Computed values

Q: What does MACE-MPA-0 (machine-learned potential) give for O substituting for N in Zr3GaN in Cmcm (1 in 6)?
A: The ΔE_sub is -1.60 eV.

Task: estimate the DFT (LDA) result for CoTeS in P3m1 (remark: doubtful: it includes the strain energy of another functional's geometry).
Answer: formation enthalpy -0.38 eV/atom

Task: estimate the DFT (PBEsol) result for Sr₂YCu₃O₆ in No. 123 (remark: without LO-TO splitting).
Answer: maximum zone-center phonon frequency (no LO-TO splitting) 659 cm-1

Q: What does hybrid DFT (HSE06) give for Mo substituting for Mg in orthorhombic MgSiN2 in Pna21 (1 in 8)?
A: The calculated max. energy gap near EF is 1.958 eV, the calculated electronic gap between occupied and empty levels is 1.867 eV, the total spin moment ms of the cell is 2 μ_B and the largest local magnetic moment (spin contribution) is 1.148 μ_B.
Experiment gives undoped MgSiN2 (Pna21) a band gap of 5.6 eV (X-ray emission and absorption).

Task: estimate the DFT (r2SCAN) result for SrPtSn₃ in No. 42.
Answer: lattice parameter a 6.872 Å, length of lattice vector b 6.884 Å, cell parameter along the c axis 11.12 Å, calculated density 8.068 g cm⁻³, mean nearest-neighbor separation 2.824 Å and mean interatomic distance between strontium and its 17 nearest neighbouring atoms 3.704 Å

Task: estimate the DFT (PBEsol) result for a Ge_Se center in B1 CdSe (1 out of 16) (remark: doubtful).
Answer: ΔE_sub 2.52 eV

Task: estimate the DFT (r2SCAN) result for TiCoSn in No. 62.
Answer: lattice parameter a 8.312 Å, length of lattice vector b 4.095 Å and cell parameter along the c axis 5.935 Å

Q: What does r2SCAN+rVV10 give for VMoRu in No. 129?
A: The D(E) averaged from about 0.4 eV below to about 0.4 eV above EF is 0.695 states/eV per atom.

Task: estimate the DFT (r2SCAN) result for a K_Ba center (site 2 of 2) in Ba₃ZrFe₂O₉ in No. 164 (1 out of 9) (remark: doubtful: the cells may differ in a second way, such as a distortion that only some of them made, so their differences needn't come from the stated change).
Answer: ΔE_sub 3.93 eV

Q: What does DFT (r2SCAN) give for Ru2ZnO6 in P42/mnm?
A: The D(E) averaged from about 0.4 eV below to about 0.4 eV above EF is 0.560 states/eV per atom.

Task: estimate the DFT (PBEsol) result for a P_O center (site 2 of 5) in Li₄MoO₅ in No. 2 (1 out of 20).
Answer: ΔE_sub 6.87 eV

Q: What does r2SCAN+SOC give for SrPdRuGe₂ in No. 119?
A: The D(E) averaged from about 0.2 eV below to about 0.2 eV above EF is 0.312 states/eV per atom.

Q: What does MACE-MPA-0 (machine-learned potential) give for AlBN2 in P3m1?
A: The V/N is 8.3 A^3/atom.

Q: What does r2SCAN+SOC give for Ta3MoSi2C6 in P3m1?
A: The D(E) averaged from about 0.4 eV below to about 0.4 eV above EF is 0.365 states/eV per atom.

Q: What does r2SCANh give for a neutral O vacancy in SrFeO6I in P312 (27-atom cell) (remark: not the ground state)?
A: The calculated max. energy gap near EF is 2.377 eV, the calculated electronic gap between occupied and empty levels is 2.377 eV, the total spin moment ms of the cell is 15 μ_B and the largest local magnetic moment (spin contribution) is 4.097 μ_B.

Task: estimate the DFT (r2SCAN) result for a V_Pd⁰ center in Rh₂PdZn₉ in No. 123 (48-atom host supercell).
Answer: mean outward displacement of first-shell atoms from the defect site -0.030 Å and maximum host-atom displacement 0.072 Å